Computed values

## Na at the Cu Σ3 (111)[1-10] symmetric tilt GB (fcc), 1 solute atom per 0.66 nm²
RPBE results
remark: only its sign in r2SCAN was checked against measurements
Rice-Wang ΔW_sep per solute, no solute migration to a better surface site after cleavage (< 0 embrittling): -1.68 eV